orthorhombic HfO₂ (hafnium oxide) in Pbcn, #60 was studied in r2SCAN+U, where its mass density equals 9.51 g cm⁻³. Experimentally, HfO2 (phase not stated) has a density of 10.2 g/cm³.
Ti8Ta6N11 in R-3m was studied in DFT (r2SCAN), where its modulus of elasticity in shear equals 151 GPa and its elastic modulus equals 386 GPa.